Calculated properties

LaNiIrGa2 [I-4m2] by DFT (r2SCAN) -> mean Bader basin volume (La) 21.4 Å³, mean Bader basin volume (Ni) 14.8 Å³, mean Bader basin volume (Ir) 22.9 Å³, mean Bader basin volume (Ga) 16.0 Å³